initially bare 4H-SiC(11-20) after adsorption of 29.8 O per nm², removal of one surface atom as CO2(g), 1.07 nm² surface cell by HSE06//r²SCAN+rVV10 (remark: not checked against measurements; a rebuilt layer, which a real surface needn't reach; an upper bound) => removal energy (at the easiest site found, with any ligands taken from the surface) -0.24 eV
initially bare InP(110), after adsorbing 24.5 O per nm², removal of one surface atom as In(g), 1.47 nm² cell by rev-vdW-DF2//r²SCAN+rVV10 (remark: not checked against measurements; a rebuilt layer, which a real surface needn't reach; an upper bound) => removal energy (at the easiest site found, with any ligands taken from the surface) 5.22 eV
I/Ge(100), coverage 3.1 I nm⁻², adsorbed on the clean p(2×2) buckled-dimer reconstruction, removal of one surface atom as GeI(g), 1.28 nm² surface cell by r²SCAN+rVV10 (remark: not checked against measurements; an upper bound) => removal energy (at the easiest site found, with any ligands taken from the surface) 4.37 eV